1. MoY2O5 (Pnma): r2SCAN+U Y root mean square displacement (1D RMSD) at 298 K 0.059 Å, Mo root mean square displacement (1D RMSD) at 298 K 0.048 Å, O root mean square displacement (1D RMSD) at 298 K 0.069 Å
2. ordered TiGe0.25Si1.75 (I212121): r²SCAN Ti root mean square displacement (1D RMSD) at 298 K 0.056 Å, Ge root mean square displacement (1D RMSD) at 298 K 0.068 Å, Si root mean square displacement (1D RMSD) at 298 K 0.072 Å
3. HgAg2SI2 (Cmc21): r2SCAN+rVV10 Ag root mean square displacement (1D RMSD) at 298 K 0.247 Å, Hg root mean square displacement (1D RMSD) at 298 K 0.187 Å, S root mean square displacement (1D RMSD) at 298 K 0.177 Å, I root mean square displacement (1D RMSD) at 298 K 0.191 Å
4. WMg2CaN4 (Pmn21): r²SCAN Ca root mean square displacement (1D RMSD) at 298 K 0.086 Å, Mg root mean square displacement (1D RMSD) at 298 K 0.079 Å, W root mean square displacement (1D RMSD) at 298 K 0.060 Å, N root mean square displacement (1D RMSD) at 298 K 0.081 Å